Simulation summary

We ran r2SCAN on amorphous Si21Sb17Te62 (remark: a learned potential made the glass) and found that its static relative permittivity is 17.576.